Calculations on Fe3N8 (R-3m) (spins up-up-down) with LDA yield a net magnetic moment of 0.11 μB per atom.
Calculations on PtCo$_{2}$Fe$_{5}$ (R3m) with r2SCAN yield a net magnetic moment of 2.33 μB per atom.
Calculations on InPt$_{6}$Mn (P4/mmm) with WC yield a net magnetic moment of 0.50 μB per atom.
With r2SCAN, we obtain for Fe4Ni3 (I4/mmm) a net magnetic moment of 1.95 μB per atom.
With r2SCAN, we obtain for NpH$_{3}$ (P$\bar{3}$m1) (+2.4% biaxial strain in the (0001) plane) a net magnetic moment of 0.00 μB per atom.
With AM05+U, we obtain for cubic VCaO$_{3}$ (on the lattice of SrVO3) a net magnetic moment of 0.20 μB per atom.
With r2SCAN, we obtain for CoNi3Pd2 (P3m1) a net magnetic moment of 0.78 μB per atom.
With r2SCAN, we obtain for ZnCrO$_{2}$ (R$\bar{3}$m) (on the lattice of MoZnO2) a net magnetic moment of 0.60 μB per atom.
With rev-vdW-DF2, we obtain for VHfS$_{3}$Te (P3m1) (-3% biaxial strain in the (0001) plane) a net magnetic moment of 0.16 μB per atom.
Calculations on PuCu2Si2 (I4/mmm) with PBEsol yield a net magnetic moment of 0.00 μB per atom.
Calculations on FeMn (Pm$\bar{3}$m) with PBEsol+SOC yield a net magnetic moment of 1.51 μB per atom.
Calculations on CoTaZrSi$_{2}$ (I$\bar{4}$m2) with MS0 yield a net magnetic moment of 0.39 μB per atom.
With PBEsol, we obtain for Co$_{6}$FeMn$_{5}$ (Cmmm) a net magnetic moment of 2.07 μB per atom.
With HSE06, we obtain for MnSTe (P-6m2) (remark: not the ground state) a net magnetic moment of 1.00 μB per atom.
With HSE12s, we obtain for Fe7Ni (Fm-3m) (remark: not the ground state) a net magnetic moment of 2.90 μB per atom.
Calculations on Pb$_{4}$Mn (Fmmm) (+1% biaxial strain in the (001) plane) with r2SCAN (remark: not the ground state) yield a net magnetic moment of 0.00 μB per atom.